First-principles data

| formula | system | theory | remark | initial-state chemical shift of the Zn 1s binding energy from its mean in the defect-free film [eV] | initial-state Zn 1s core-level binding energy shift relative to the same atom in the defect-free structure [eV] |
|---|---|---|---|---|---|
| amorphous InGaZnO₄ generated with a cooling rate of 3 K/ps | Zn atom (bonded to 4 O; 3.87 Å from the defect) at an O vacancy (charge 0; the missing O was bonded to 1 Ga and 3 Zn; nearest metals Ga at 1.6 Å, Zn at 1.8 Å, Zn at 1.8 Å, Zn at 3.1 Å and Ga at 3.4 Å) | DFT (r2SCAN) | not checked against measurements; a learned potential made the glass; with the core hole its sign may differ | -0.28 | -0.04 |